DFT results

We ran r2SCAN on tetragonal Ti4NbPt5 in P4/mmm and found that its imaginary part of the dielectric constant due to interband transitions at 0.5 eV is 26, its imaginary part of the dielectric constant due to interband transitions at 0.75 eV is 18, its imaginary part of the dielectric constant due to interband transitions at 1 eV is 28, its imaginary part of the dielectric constant due to interband transitions at 1.25 eV is 39, its imaginary part of the dielectric constant due to interband transitions at 1.5 eV is 40 and its imaginary part of the dielectric constant due to interband transitions at 2 eV is 24. We ran r2SCAN on tetragonal Pt2MnGa in P4/mmm and found that its imaginary part of the dielectric constant due to interband transitions at 0.5 eV is 40, its imaginary part of the dielectric constant due to interband transitions at 0.75 eV is 46, its imaginary part of the dielectric constant due to interband transitions at 1 eV is 37, its imaginary part of the dielectric constant due to interband transitions at 1.25 eV is 28, its imaginary part of the dielectric constant due to interband transitions at 1.5 eV is 18 and its imaginary part of the dielectric constant due to interband transitions at 2 eV is 16.